Calculated properties

Q: What does DFT-PBEsol give for orthorhombic STe$_{4}$Zn$_{5}$ in Imm2?
A: The compression modulus is 54 GPa.

Task: estimate the PET-OMat-S (machine-learned potential) result for triclinic As$_{2}$Ru$_{2}$SeTe in P-1.
Answer: compression modulus 124 GPa

Task: estimate the DFT-HSE06 result for hexagonal Ba$_{5}$Ga$_{6}$ in P-6m2 (constrained to the Ba$_{5}$Al$_{6}$ lattice).
Answer: compression modulus 24 GPa

Q: What does PET-MAD-S 1.6 (machine-learned potential) give for orthorhombic B$_{3}$Ga$_{4}$P$_{7}$ in Imm2?
A: The compression modulus is 109 GPa.

Task: estimate the DFT-PBEsol result for monoclinic AlLa$_{4}$SbSe$_{2}$ in P2/m.
Answer: compression modulus 61 GPa

Q: What does MACE-MPA-0 (machine-learned potential) give for tetragonal FeMn$_{2}$Si in P4/mmm?
A: The compression modulus is 135 GPa.

Task: estimate the PET-OMat-S (machine-learned potential) result for CaMn2Sn2 in I4/mmm (remark: not the ground state; doubtful: it relaxed to a cell whose proportions differ from the given one's by over 8%).
Answer: compression modulus 38 GPa

Task: estimate the DFT (LDA) result for monoclinic NaSbTe$_{2}$ in C2/c.
Answer: compression modulus 29 GPa

Task: estimate the MEAM (force field) result for orthorhombic Co$_{4}$FeMn$_{3}$ in Pmmm.
Answer: compression modulus 186 GPa

Task: estimate the DFT-r2SCAN result for orthorhombic Nb$_{2}$O$_{5}$Sr in Cmmm.
Answer: compression modulus 203 GPa

Task: estimate the DFT-r2SCAN result for monoclinic Cr$_{2}$O$_{5}$Sr in P2$_{1}$/m.
Answer: compression modulus 75 GPa

Q: What does DFT-HSE06 give for tetragonal CdCs$_{2}$F$_{4}$ in I4/mmm?
A: The compression modulus is 34 GPa.

Q: What does PET-OMat-S (machine-learned potential) give for rhombohedral AgCo$_{3}$Ni$_{2}$Sb$_{6}$ in R-3?
A: The compression modulus is 100 GPa.

Task: estimate the PET-OMat-S (machine-learned potential) result for tetragonal Co$_{4}$Ti$_{3}$ in I4/mmm.
Answer: compression modulus 146 GPa

Q: What does DFT (LDA) give for NiSe2 in P63mc?
A: The compression modulus is 70 GPa.

Task: estimate the PET-MAD-S 1.6 (machine-learned potential) result for hexagonal Al$_{2}$GaLa$_{2}$Pb in P-6m2.
Answer: compression modulus 68 GPa